Simulation summary

When Zr4AsTe5 (space group C2/m) is calculated with r2SCAN, the B0 is 29 GPa.
When Y8Ni3SnF32 (space group C2/m) is calculated with r²SCAN+U, the B0 is 66 GPa.
We ran r²SCAN+rVV10 on PtTe (space group P4_2/m) and found that its B0 is 115 GPa.
We ran r2SCAN on Pb3O4 (space group Pbam) and found that its B0 is 43 GPa.
We ran PBEsol on TaCo3Ga2 (space group P-3m1) and found that its B0 is 214 GPa.
We ran r²SCAN+rVV10 on Ti4Hg2N (space group Fd-3m) and found that its B0 is 153 GPa.
When HfNb2C3 (space group P-3m1) is calculated with r²SCAN+rVV10, the B0 is 293 GPa.
We ran r²SCAN+rVV10 on HfZr4N4 (space group I4/m) and found that its B0 is 228 GPa.
When Cu8Cd3RhSn4Te8Se8 (space group Imm2) is calculated with r²SCAN+rVV10, the B0 is 58 GPa.
We ran r2SCAN on LiRu2O6 (space group P4_2/mnm) and found that its B0 is 162 GPa.
We ran r²SCAN+rVV10 on InAsSe (space group C2/m) and found that its B0 is 31 GPa.
We ran r2SCAN on DyCoGa (space group Pnma) and found that its B0 is 82 GPa.
When Mg3NF3 (space group Pm-3m) is calculated with r2SCAN, the B0 is 120 GPa.
We ran r²SCAN+rVV10 on SnGeO3 (space group R-3) and found that its B0 is 48 GPa.
We ran r²SCAN+rVV10 on UH3CPO5 (space group P-1) and found that its B0 is 28 GPa.
When La3MnGaSe7 (space group P63) is calculated with r²SCAN+rVV10, the B0 is 54 GPa.